scheelite-type sodium neodymium double tungstate (I-4, no. 82) was studied in HSE06 (remark: 4f moments left out), where its net magnetization equals 0.00 Bohr magnetons per atom.

Within r²SCAN, BaPtSi (P213) is found to have a mass density of 8.04 g/cm^3, a ΔE vs. competing phases of -170 meV atom⁻¹, a cohesive energy of 5.21 eV/atom and a DOS at E_F of 0.20 per eV per atom.

Within r²SCAN, a (221)-oriented surface of Cu3PSe3S (Cm, no. 8) (remark: may be polar) is found to have a surface formation energy of 0.36 J/m2.

Within r²SCAN, Pt2AgGa (P4/mmm, no. 123) is found to have a mass density of 15.31 g/cm^3, a ΔE vs. competing phases of 3 meV atom⁻¹, a cohesive energy of 4.70 eV/atom and a DOS at E_F of 0.21 per eV per atom.